| Compound | Symmetry | Method | Result |
|---|---|---|---|
| B2 Ba2 Fe2 Mg1 O18 P4 | P-1, triclinic | r²SCAN+U | Ba 5p orbital occupancy per atom 6.0; barycentre of the filled part of the Ba 5p band referenced to the valence band edge E_v -12.27 eV; Fe 3d orbital occupancy per atom 6.2; barycentre of the filled part of the Fe 3d band referenced to the valence band edge E_v -3.13 eV; B 2p orbital occupancy per atom 1.1; barycentre of the filled part of the B 2p band referenced to the valence band edge E_v -7.92 eV |
| Cu1 Ir1 Pd1 S4 | Imma, orthorhombic | DFT-r2SCAN | S 3p orbital occupancy per atom 4.5; sulfur 3p band centre (filled states only, Fermi level at zero) -4.23 eV |
| Sc3NiAl2C | Fd-3m | DFT-r2SCAN | C 2p orbital occupancy per atom 3.5; carbon 2p band centre (filled states only, Fermi level at zero) -2.38 eV |
| Ca2 Ge2 Pd5 | P4/mmm, tetragonal | DFT-r2SCAN | Pd 4d orbital occupancy per atom 9.4; palladium 4d band centre (filled states only, Fermi level at zero) -3.02 eV; Ge 4s orbital occupancy per atom 1.4; germanium 4s band centre (filled states only, Fermi level at zero) -9.26 eV; Ge 4p orbital occupancy per atom 3.1; germanium 4p band centre (filled states only, Fermi level at zero) -3.51 eV |